{"formula": "Sr2ScZrO6", "sg": "P21/c", "case": "(010) surface, 5.8 Å film", "xc": "DFT (PBEsol)", "near-Fermi-level density of states (DOS, window half-width ≈ 0.2 eV) [states/eV per atom]": 0.955}
{"formula": "Ca3AgIn2", "sg": "P4/mmm", "case": "(110) surface, 10.5 Å film", "xc": "vdW-DF3-opt2", "remark": "doubtful", "near-Fermi-level density of states (DOS, window half-width ≈ 0.2 eV) [states/eV per atom]": 0.513}
{"formula": "LaScZn₂ (1 1 0) surface", "sg": "P4/mmm", "case": "7.3 Å thick film", "xc": "r2SCAN meta-GGA", "near-Fermi-level density of states (DOS, window half-width ≈ 0.2 eV) [states/eV per atom]": 0.910}
{"formula": "Ta8Ru", "sg": "I4/mmm", "xc": "BEEF-vdW", "near-Fermi-level density of states (DOS, window half-width ≈ 0.2 eV) [states/eV per atom]": 0.987}
{"formula": "Ba5Ag", "sg": "P4/mmm", "case": "(110) surface, 5.9 Å film", "xc": "r2SCAN meta-GGA", "near-Fermi-level density of states (DOS, window half-width ≈ 0.2 eV) [states/eV per atom]": 1.295}
{"formula": "rammelsbergite (NiAs2)", "sg": "Pnnm", "xc": "DFT (PBEsol)", "near-Fermi-level density of states (DOS, window half-width ≈ 0.2 eV) [states/eV per atom]": 0.409}
{"formula": "Hf4InSn", "sg": "P4/mcc", "case": "(101) surface, 4.3 Å film", "xc": "HSE06 hybrid DFT", "near-Fermi-level density of states (DOS, window half-width ≈ 0.2 eV) [states/eV per atom]": 0.907}
{"formula": "AuScSi", "sg": "P-6m2", "xc": "v2-sregTM", "near-Fermi-level density of states (DOS, window half-width ≈ 0.2 eV) [states/eV per atom]": 0.398}
{"formula": "SrCa2Ga2", "sg": "I4/mmm", "xc": "HSE06 hybrid DFT", "near-Fermi-level density of states (DOS, window half-width ≈ 0.2 eV) [states/eV per atom]": 0.622}
{"formula": "RhTa", "sg": "P2/m", "xc": "HSE06 hybrid DFT", "near-Fermi-level density of states (DOS, window half-width ≈ 0.2 eV) [states/eV per atom]": 0.735}
{"formula": "Ir₂Lu₅ (0 0 1) surface", "sg": "C2/c", "case": "7.0 Å thick film", "xc": "HSE06 hybrid DFT", "near-Fermi-level density of states (DOS, window half-width ≈ 0.2 eV) [states/eV per atom]": 0.645}
{"formula": "Ge₂TiZr₂ (1 0 0) surface", "sg": "P4/mbm", "case": "10.4 Å thick film", "xc": "r2SCAN meta-GGA", "near-Fermi-level density of states (DOS, window half-width ≈ 0.2 eV) [states/eV per atom]": 1.022}